DFT results

RuGa2 (#70) was studied in r²SCAN + spin-orbit coupling (remark: The undoped crystal's own electrons and holes change the coefficient by 10 μV/K or more up to 10¹⁹ per cm³ at 600 K and up to 10¹⁹ at 900 K, and the second set's often at heavier doping and lower temperature too. Those values hang on the gap, and on giving electrons and holes the same relaxation time. HSE06 gives these bands a gap of 0.59 eV), where its undoped thermopower at 300 K with ∇T along a equals 419 μV K⁻¹, its undoped thermopower at 600 K with ∇T along a equals 228 μV K⁻¹, its undoped thermopower at 900 K with ∇T along a equals 179 μV K⁻¹, its Sb (undoped, 300 K) equals 294 μV K⁻¹, its Sb (undoped, 600 K) equals 135 μV K⁻¹ and its Sb (undoped, 900 K) equals 110 μV K⁻¹.
Within HSE06 + spin-orbit coupling, ordered Ba0.2Ca0.8Te (#12) is found to have an intrinsic S(900 K) along the σ_max axis of -295 μV K⁻¹, a Seebeck coeff. (intrinsic, 2nd most conductive direction, 900 K) of -265 μV K⁻¹ and a S (undoped, third-best conducting axis, 900 K) of -208 μV K⁻¹.